Calculated properties

At the rev-vdW-DF2 level, the band of the scissor of SiH2 bonded to two Si (one mode per cell) at the reacting site before the step H* + H* → H2(g) (with both atoms from the first of two neighbouring top atoms that aren't dimerised (SiH-H and GeH-H); each site atom also has an outer H) on Si(001)-(2×1) surface covered with adsorbed hydrogen (computational cell 2.4 nm² in area) shows an ω_harm of 881 1/cm.